First-principles data

- EuIr2Ge2 [I4/mmm]: r2SCAN (remark: the magnetic order is undecided) net magnetic moment 1.38 μB/atom
- strontium tellurite [P21/c]: r2SCAN net magnetic moment 0.00 μB/atom